| crystal | symmetry | case | method | result |
|---|---|---|---|---|
| Ba2Lu2O5 | No. 123 | S at the O position (6-fold site), 1 in 20 | r²SCAN | a-axis length 4.310 Å; unit-cell edge length c 8.599 Å; mean distance between the dopant and its 2 nearest neighbours 2.427 Å; relative variation of the volume per atom 3.387 % |
| CuIn3Pd12 | No. 123 | - | r²SCAN | DOS within ~0.4 eV of EF 0.747 states/eV per atom |
| magnesium sulphate | No. 82 | (100) facet, 5.2 Å film | MS-PBEl | ionization potential 8.2 eV |
| BaMgAl2Si | Imm2 | neutral Ba vacancy, 25-atom cell | LDA | DOS within ~0.4 eV of EF 0.329 states/eV per atom |
| InPdTi2 | No. 123 | neutral vacant Pd site, 32-atom cell, from the pure elements | GGA-PBEsol | defect formation energy 2.7 eV |
| Ce4Rh12Si | No. 229 | neutral vacant Rh site (9-fold site), 34-atom cell | r²SCAN | maximum host-atom displacement 0.333 Å |
| AuCu6Sn5 | No. 187 | neutral Cu interstitial, 36-atom cell | optB88-vdW | DOS within ~0.4 eV of EF 0.358 states/eV per atom |
| Hf4AlC2Se | P-6m2 | S substituting for Se, 1 in 4 | MACE-MPA-0 (machine-learned potential) | energy of substitution -0.7 eV |